Computed values

monoclinic Nb2V2W3 (space group Cm)
functional: mBEEF
remark: doubtful: it includes the strain energy of another functional's geometry
E_mix (ref. V4W3 and Nb4W3, both R-3m): 39.37 meV/atom